crystal, space group, case, functional, result
Na5CuO2S, P4/mmm, "Mg substituting for Cu, 1 in 4", MACE-MPA-0 (machine-learned potential), substitutional energy -0.73 eV
TaNb2, I4/mmm, -, HISS+SOC, density of states within about 0.2 eV of the Fermi energy 1.162 states/eV per atom; avg. Fermi velocity vF 5.390 10⁵ m/s